Calculated properties

We ran DFT (PBEsol) on CaPbTi2O6 in Imm2 and found that its density ρ is 6.267 g/cm^3, its average nearest-neighbour interatomic distance is 2.025 angstrom, its lattice constant a is 5.479 angstrom, its b is 7.704 angstrom, its unit cell dimension c is 5.511 angstrom and its average Pb-site bond length (12 nearest neighbors) is 2.752 angstrom.
We ran r2SCAN meta-GGA on 21R-SiC in R3m and found that its density ρ is 3.151 g/cm^3, its average nearest-neighbour interatomic distance is 1.867 angstrom, its lattice constant a is 2.873 angstrom, its unit cell dimension c is 62.08 angstrom and its average C-site bond length (4 nearest neighbors) is 1.773 angstrom. In the lab, SiC (R3m) shows a = 3.079, c = 52.88 Å (21R). In the lab, SiC (4-layer polytype, P63mc) shows a density of 3.19 g/cm³ (ceramic, sintered, mixed 4H/6H, powder with 0.22 wt% O).
When LaIr2 in Fd-3m (+2.4% uniaxial strain along [110]) is calculated with DFT (PBE), the density ρ is 14.88 g/cm^3, the average nearest-neighbour interatomic distance is 2.876 angstrom, the shortest Ir nearest-neighbour distance is 2.727 angstrom, the maximum distance from Ir to its first-shell neighbors is 2.801 angstrom and the strain averaged over the two transverse directions is -0.736 %.
We ran DFT (PBEsol) on YScInN3 in P-3m1 (P-3m1 order with 33% unlike pairs) and found that its density ρ is 6.371 g/cm^3, its average nearest-neighbour interatomic distance is 2.308 angstrom, its lattice constant a is 3.319 angstrom and its unit cell dimension c is 15.89 angstrom.
We ran DFT (PBE) on barium titanium tantalum oxide (Ba$_{2}$TiTaO$_{6}$) in P4/mmm, no. 123 and found that its density ρ is 7.332 g/cm^3, its average nearest-neighbour interatomic distance is 2.185 angstrom, its lattice constant a is 4.075 angstrom, its unit cell dimension c is 8.176 angstrom and its average Ti-site bond length (6 nearest neighbors) is 2.049 angstrom.
When MgZn3O4 in Pm is calculated with DFT (PBE), the density ρ is 4.783 g/cm^3 and the average nearest-neighbour interatomic distance is 1.995 angstrom.
When intermetallic GaCu$_{3}$ in Pm-3m, no. 221 is calculated with DFT (PBE), the density ρ is 8.441 g/cm^3, the average nearest-neighbour interatomic distance is 2.626 angstrom, the lattice constant a is 3.714 angstrom and the average Ga-site bond length (12 nearest neighbors) is 2.626 angstrom.
We ran DFT (PBEsol) on CsMgF3 in Pm-3m (+2.4% biaxial strain in the (001) plane) and found that its density ρ is 4.764 g/cm^3, its average nearest-neighbour interatomic distance is 2.264 angstrom, its shortest Cs nearest-neighbour distance is 2.957 angstrom, its maximum distance from Cs to its first-shell neighbors is 3.022 angstrom and its lattice strain perpendicular to the (001) planes is -2.067 %.
When ordered PbSnSe$_{1.5}$Te$_{1.5}$ in Cm, no. 8 is calculated with rVV10, the density ρ is 6.714 g/cm^3, the average nearest-neighbour interatomic distance is 2.939 angstrom, the lattice constant a is 19.83 angstrom, the b is 4.250 angstrom, the unit cell dimension c is 7.611 angstrom and the cell angle beta (conventional cell) is 101.3 °.
We ran DFT (PBEsol) on gallium aluminum phosphide (GaAl$_{2}$P$_{3}$) in P3m1, no. 156 and found that its density ρ is 2.946 g/cm^3, its average nearest-neighbour interatomic distance is 2.363 angstrom, its lattice constant a is 3.861 angstrom, its unit cell dimension c is 9.457 angstrom and its average P-site bond length (4 nearest neighbors) is 2.364 angstrom.
We ran DFT (PBEsol) on scandium nickel phosphide (ScNiP) in F-43m, no. 216 and found that its density ρ is 5.056 g/cm^3, its average nearest-neighbour interatomic distance is 2.430 angstrom, its lattice constant a is 5.613 angstrom and its average P-site bond length (4 nearest neighbors) is 2.430 angstrom.
When titanium molybdenum silicide (TiMoSi$_{4}$) in F222, no. 22 is calculated with DFT (PBEsol), the density ρ is 5.248 g/cm^3, the average nearest-neighbour interatomic distance is 2.504 angstrom, the lattice constant a is 4.651 angstrom, the b is 8.176 angstrom, the unit cell dimension c is 8.525 angstrom and the average Mo-site bond length (10 nearest neighbors) is 2.644 angstrom.